r2SCAN+rVV10 predicts that the (11$\bar{2}$0) surface of K$_2$H(CN) [R3m] has a surface energy γ of 0.28 J/m2. r2SCAN+rVV10 gives K4ZnSe3 [P21/m] a D$_{calc}$ of 2.90 g/cm³, a ΔE vs. competing phases of 40 meV/atom and an E$_{coh}$ per atom of 2.91 eV/atom. r2SCAN+rVV10 gives AsBa$_2$ [R$\bar{3}$m] a D$_{calc}$ of 3.84 g/cm³, an E$_{coh}$ per atom of 3.59 eV/atom and a Fermi-level density of states of 0.259 per eV per atom. r2SCAN+rVV10 predicts that ordered Hg$_{0.8}$Zn$_{0.2}$Te [R3m] has a degree of elongation of the equilibrium particle shape of 1.04, a flatness of the Wulff polyhedron of 1, a dominant facet family's share of the equilibrium crystal shape (ECS) area of 51 %, a weighted surface energy γ̄ (Wulff shape) of 0.27 J/m2, a nanoparticle formation energy (size 5 nm) of -0.146 eV/atom and a sphericity (Wulff construction) of 0.90.